First-principles data

When conduction-band electrons in LaBi5O9 (space group Cm, monoclinic) is calculated with r²SCAN + spin-orbit coupling, the thermoelectric power at 900 K and a carrier density of 1e+18 cm⁻³ is -680 μV K⁻¹, the thermoelectric power at 900 K and a carrier density of 1e+19 cm⁻³ is -483 μV K⁻¹, the thermoelectric power at 900 K and a carrier density of 1e+20 cm⁻³ is -285 μV K⁻¹ and the thermoelectric power at 900 K and a carrier density of 1e+21 cm⁻³ is -106 μV K⁻¹.
We ran HSE06 + spin-orbit coupling on conduction-band electrons in churchite-(Y) (YPO4·2H2O) and found that its thermoelectric power at 900 K and a carrier density of 1e+18 cm⁻³ is -573 μV K⁻¹, its thermoelectric power at 900 K and a carrier density of 1e+19 cm⁻³ is -376 μV K⁻¹, its thermoelectric power at 900 K and a carrier density of 1e+20 cm⁻³ is -192 μV K⁻¹ and its thermoelectric power at 900 K and a carrier density of 1e+21 cm⁻³ is -72 μV K⁻¹.
We ran r²SCAN + spin-orbit coupling on holes in the valence band of CsDyS2 (space group P6_3/mmc, hexagonal) and found that its thermoelectric power at 900 K and a carrier density of 1e+18 cm⁻³ is 750 μV K⁻¹, its thermoelectric power at 900 K and a carrier density of 1e+19 cm⁻³ is 551 μV K⁻¹, its thermoelectric power at 900 K and a carrier density of 1e+20 cm⁻³ is 356 μV K⁻¹ and its thermoelectric power at 900 K and a carrier density of 1e+21 cm⁻³ is 181 μV K⁻¹.
When conduction-band electrons in CsLiF2 (space group C2/c, monoclinic) is calculated with HSE06 + spin-orbit coupling, the thermoelectric power at 900 K and a carrier density of 1e+18 cm⁻³ is -548 μV K⁻¹, the thermoelectric power at 900 K and a carrier density of 1e+19 cm⁻³ is -352 μV K⁻¹ and the thermoelectric power at 900 K and a carrier density of 1e+20 cm⁻³ is -169 μV K⁻¹.
We ran HSE06 + spin-orbit coupling on conduction-band electrons in Li3NbO4 (lithium orthoniobate) (space group Pmn2_1, orthorhombic) (remark: The electrons are so heavy that they may hop rather than move in bands, which the calculation assumes) and found that its thermoelectric power at 900 K and a carrier density of 1e+18 cm⁻³ is -851 μV K⁻¹, its thermoelectric power at 900 K and a carrier density of 1e+19 cm⁻³ is -652 μV K⁻¹, its thermoelectric power at 900 K and a carrier density of 1e+20 cm⁻³ is -454 μV K⁻¹ and its thermoelectric power at 900 K and a carrier density of 1e+21 cm⁻³ is -257 μV K⁻¹.
We ran HSE06 + spin-orbit coupling on holes in the valence band of Ba6HfO8 (space group Fm-3m, cubic) and found that its thermoelectric power at 900 K and a carrier density of 1e+18 cm⁻³ is 827 μV K⁻¹, its thermoelectric power at 900 K and a carrier density of 1e+19 cm⁻³ is 629 μV K⁻¹, its thermoelectric power at 900 K and a carrier density of 1e+20 cm⁻³ is 431 μV K⁻¹ and its thermoelectric power at 900 K and a carrier density of 1e+21 cm⁻³ is 237 μV K⁻¹.
We ran HSE06 + spin-orbit coupling on conduction-band electrons in Al(SO4)(OH) (space group C2/c, monoclinic) and found that its thermoelectric power at 900 K and a carrier density of 1e+18 cm⁻³ is -543 μV K⁻¹, its thermoelectric power at 900 K and a carrier density of 1e+19 cm⁻³ is -346 μV K⁻¹ and its thermoelectric power at 900 K and a carrier density of 1e+20 cm⁻³ is -162 μV K⁻¹.
When conduction-band electrons in monoclinic LiYO2 is calculated with HSE06 + spin-orbit coupling, the thermoelectric power at 900 K and a carrier density of 1e+18 cm⁻³ is -546 μV K⁻¹, the thermoelectric power at 900 K and a carrier density of 1e+19 cm⁻³ is -349 μV K⁻¹ and the thermoelectric power at 900 K and a carrier density of 1e+20 cm⁻³ is -166 μV K⁻¹.
We ran r²SCAN + spin-orbit coupling on holes in Sr2YNbO6 (space group P21/c) (remark: The holes are so heavy that they may hop rather than move in bands, which the calculation assumes) and found that its thermoelectric power at 900 K and a carrier density of 1e+18 cm⁻³ is 909 μV K⁻¹, its thermoelectric power at 900 K and a carrier density of 1e+19 cm⁻³ is 711 μV K⁻¹, its thermoelectric power at 900 K and a carrier density of 1e+20 cm⁻³ is 513 μV K⁻¹ and its thermoelectric power at 900 K and a carrier density of 1e+21 cm⁻³ is 316 μV K⁻¹.
When holes in the valence band of PbS (lead(II) sulfide) (space group Pm-3m, cubic) is calculated with r²SCAN + spin-orbit coupling (remark: The undoped crystal's own electrons and holes change the coefficient by 10 μV/K or more up to 10²¹ per cm³ at 300 K, up to 10²¹ at 600 K and up to 10²¹ at 900 K, and the second set's often at heavier doping and lower temperature too. Those values hang on the overlap, and on giving electrons and holes the same relaxation time. r2SCAN can close a real gap. HSE06 gives these bands no gap), the thermoelectric power at 900 K and a carrier density of 1e+18 cm⁻³ is 81 μV K⁻¹, the thermoelectric power at 900 K and a carrier density of 1e+19 cm⁻³ is 81 μV K⁻¹, the thermoelectric power at 900 K and a carrier density of 1e+20 cm⁻³ is 83 μV K⁻¹ and the thermoelectric power at 900 K and a carrier density of 1e+21 cm⁻³ is 88 μV K⁻¹.
When holes in the valence band of Si2ON2 (disilicon dinitride oxide) (space group Cmc2_1, orthorhombic) is calculated with HSE06 + spin-orbit coupling, the thermoelectric power at 900 K and a carrier density of 1e+18 cm⁻³ is 789 μV K⁻¹, the thermoelectric power at 900 K and a carrier density of 1e+19 cm⁻³ is 590 μV K⁻¹, the thermoelectric power at 900 K and a carrier density of 1e+20 cm⁻³ is 393 μV K⁻¹ and the thermoelectric power at 900 K and a carrier density of 1e+21 cm⁻³ is 206 μV K⁻¹.
We ran HSE06 + spin-orbit coupling on conduction-band electrons in BaPtF (space group R-3m, rhombohedral) and found that its thermoelectric power at 900 K and a carrier density of 1e+18 cm⁻³ is -214 μV K⁻¹, its thermoelectric power at 900 K and a carrier density of 1e+19 cm⁻³ is -306 μV K⁻¹ and its thermoelectric power at 900 K and a carrier density of 1e+20 cm⁻³ is -148 μV K⁻¹.
We ran HSE06 + spin-orbit coupling on holes in the valence band of grossite (CA2) and found that its thermoelectric power at 900 K and a carrier density of 1e+18 cm⁻³ is 732 μV K⁻¹, its thermoelectric power at 900 K and a carrier density of 1e+19 cm⁻³ is 533 μV K⁻¹, its thermoelectric power at 900 K and a carrier density of 1e+20 cm⁻³ is 334 μV K⁻¹ and its thermoelectric power at 900 K and a carrier density of 1e+21 cm⁻³ is 124 μV K⁻¹.
When holes in the valence band of Ge2P2S6 (space group Pc, monoclinic) is calculated with HSE06 + spin-orbit coupling, the thermoelectric power at 900 K and a carrier density of 1e+18 cm⁻³ is 743 μV K⁻¹, the thermoelectric power at 900 K and a carrier density of 1e+19 cm⁻³ is 545 μV K⁻¹, the thermoelectric power at 900 K and a carrier density of 1e+20 cm⁻³ is 347 μV K⁻¹ and the thermoelectric power at 900 K and a carrier density of 1e+21 cm⁻³ is 154 μV K⁻¹.
We ran HSE06 + spin-orbit coupling on conduction-band electrons in Sr2YTaO6 (strontium yttrium tantalate) (space group I4/m, tetragonal) and found that its thermoelectric power at 900 K and a carrier density of 1e+18 cm⁻³ is -737 μV K⁻¹, its thermoelectric power at 900 K and a carrier density of 1e+19 cm⁻³ is -539 μV K⁻¹, its thermoelectric power at 900 K and a carrier density of 1e+20 cm⁻³ is -342 μV K⁻¹ and its thermoelectric power at 900 K and a carrier density of 1e+21 cm⁻³ is -156 μV K⁻¹.
When conduction-band electrons in Ga5As2PS3 (space group Pmm2, orthorhombic) is calculated with HSE06 + spin-orbit coupling, the thermoelectric power at 900 K and a carrier density of 1e+18 cm⁻³ is -519 μV K⁻¹, the thermoelectric power at 900 K and a carrier density of 1e+19 cm⁻³ is -327 μV K⁻¹ and the thermoelectric power at 900 K and a carrier density of 1e+20 cm⁻³ is -168 μV K⁻¹.
We ran r²SCAN + spin-orbit coupling on holes in the valence band of HgCdS2 (space group Pna2_1, orthorhombic) (remark: The undoped crystal's own electrons and holes change the coefficient by 10 μV/K or more up to 10¹⁹ per cm³ at 900 K, and the second set's often at heavier doping and lower temperature too. Those values hang on the gap, and on giving electrons and holes the same relaxation time. r2SCAN usually makes a gap too narrow. HSE06 gives these bands a gap of 1.33 eV) and found that its thermoelectric power at 900 K and a carrier density of 1e+18 cm⁻³ is 129 μV K⁻¹, its thermoelectric power at 900 K and a carrier density of 1e+19 cm⁻³ is 507 μV K⁻¹, its thermoelectric power at 900 K and a carrier density of 1e+20 cm⁻³ is 324 μV K⁻¹ and its thermoelectric power at 900 K and a carrier density of 1e+21 cm⁻³ is 143 μV K⁻¹.
When holes in the valence band of Ag3PO4 (silver orthophosphate) (space group Pmn2_1, orthorhombic) is calculated with HSE06 + spin-orbit coupling, the thermoelectric power at 900 K and a carrier density of 1e+18 cm⁻³ is 846 μV K⁻¹, the thermoelectric power at 900 K and a carrier density of 1e+19 cm⁻³ is 647 μV K⁻¹, the thermoelectric power at 900 K and a carrier density of 1e+20 cm⁻³ is 449 μV K⁻¹ and the thermoelectric power at 900 K and a carrier density of 1e+21 cm⁻³ is 251 μV K⁻¹.
When holes in the valence band of Ca4P2O (space group I4/mmm, tetragonal) is calculated with HSE06 + spin-orbit coupling, the thermoelectric power at 900 K and a carrier density of 1e+18 cm⁻³ is 708 μV K⁻¹, the thermoelectric power at 900 K and a carrier density of 1e+19 cm⁻³ is 510 μV K⁻¹, the thermoelectric power at 900 K and a carrier density of 1e+20 cm⁻³ is 315 μV K⁻¹ and the thermoelectric power at 900 K and a carrier density of 1e+21 cm⁻³ is 142 μV K⁻¹.
When holes in CaSiF6 (space group Fm-3m) is calculated with r²SCAN + spin-orbit coupling (remark: The holes are so heavy that they may hop rather than move in bands, which the calculation assumes), the thermoelectric power at 900 K and a carrier density of 1e+18 cm⁻³ is 917 μV K⁻¹, the thermoelectric power at 900 K and a carrier density of 1e+19 cm⁻³ is 719 μV K⁻¹, the thermoelectric power at 900 K and a carrier density of 1e+20 cm⁻³ is 520 μV K⁻¹ and the thermoelectric power at 900 K and a carrier density of 1e+21 cm⁻³ is 322 μV K⁻¹.
When holes in the valence band of Sr6Se5S (space group C2/m, monoclinic) is calculated with HSE06 + spin-orbit coupling, the thermoelectric power at 900 K and a carrier density of 1e+18 cm⁻³ is 657 μV K⁻¹, the thermoelectric power at 900 K and a carrier density of 1e+19 cm⁻³ is 459 μV K⁻¹, the thermoelectric power at 900 K and a carrier density of 1e+20 cm⁻³ is 266 μV K⁻¹ and the thermoelectric power at 900 K and a carrier density of 1e+21 cm⁻³ is 110 μV K⁻¹.
When holes in the valence band of Hg2SnSe4 (space group I-4, tetragonal) is calculated with HSE06 + spin-orbit coupling, the thermoelectric power at 900 K and a carrier density of 1e+18 cm⁻³ is 629 μV K⁻¹, the thermoelectric power at 900 K and a carrier density of 1e+19 cm⁻³ is 471 μV K⁻¹, the thermoelectric power at 900 K and a carrier density of 1e+20 cm⁻³ is 284 μV K⁻¹ and the thermoelectric power at 900 K and a carrier density of 1e+21 cm⁻³ is 133 μV K⁻¹.
When holes in LaPdScTe3 (space group P21/m) is calculated with r²SCAN + spin-orbit coupling (remark: The undoped crystal's own electrons and holes change the coefficient by 10 μV/K or more up to 10²⁰ per cm³ at 300 K, up to 10²⁰ at 600 K and up to 10²⁰ at 900 K, and the second set's often at heavier doping and lower temperature too. Those values, of which some even have their sign reversed, hang on the overlap, and on giving electrons and holes the same relaxation time. r2SCAN can close a real gap. HSE06 gives these bands no gap), the thermoelectric power at 900 K and a carrier density of 1e+18 cm⁻³ is -25 μV K⁻¹, the thermoelectric power at 900 K and a carrier density of 1e+19 cm⁻³ is -23 μV K⁻¹, the thermoelectric power at 900 K and a carrier density of 1e+20 cm⁻³ is -1 μV K⁻¹ and the thermoelectric power at 900 K and a carrier density of 1e+21 cm⁻³ is 38 μV K⁻¹.
When conduction-band electrons in RbH2PO4·H2O (space group P2_1/c, monoclinic) is calculated with r²SCAN + spin-orbit coupling, the thermoelectric power at 900 K and a carrier density of 1e+18 cm⁻³ is -549 μV K⁻¹, the thermoelectric power at 900 K and a carrier density of 1e+19 cm⁻³ is -352 μV K⁻¹ and the thermoelectric power at 900 K and a carrier density of 1e+20 cm⁻³ is -168 μV K⁻¹.